Calculated properties

formula; space group; functional; ΔE_mix vs. P-62m Zr3RhCu2Al3 and P-62m Sc3RhCu2Al3 [meV/atom]
Zr2ScRhCu2Al3; Amm2, #38; r²SCAN; 2.878